First-principles data

Q: What does r2SCAN meta-GGA give for grain-boundary diffusion of Co along the Σ11 (332)[11̄0] symmetric tilt boundary of fcc Cu (remark: this method missed its lab check)?
A: The substitutional Co energy relative to the most stable Co site there is 0.00 eV, the energy of the Co_Cu–V_Cu pair relative to the most stable Co state there is 0.57 eV and the energy of the Co interstitial/interstitialcy relative to the lowest-energy Co configuration there is 0.75 eV.

Q: What does DFT (PBEsol) give for Co diffusing along the Cu(111)/TiN(111) CSL interface (N termination) (near-coincidence 4:3 cell, rotated through 30°, TiN layer under -2.4% and -2.4% in-plane strain) (remark: the same calculation in r2SCAN missed its lab check; an idealized interface)?
A: The substitutional Co energy relative to the most stable Co site there is 0.00 eV and the energy of the Co_Cu–V_Cu pair relative to the most stable Co state there is 0.49 eV.

Task: estimate the RPBE result for Co diffusion in bulk hcp Ru (remark: the same calculation in r2SCAN missed its lab check).
Answer: substitutional Co energy relative to the most stable Co site there 0.00 eV and energy of the Co_Ru–V_Ru pair relative to the most stable Co state there 2.64 eV

Q: What does DFT (PBEsol) give for Co diffusion in bulk fcc Rh (remark: the same calculation in r2SCAN missed its lab check)?
A: The substitutional Co energy relative to the most stable Co site there is 0.00 eV and the energy of the Co_Rh–V_Rh pair relative to the most stable Co state there is 2.05 eV.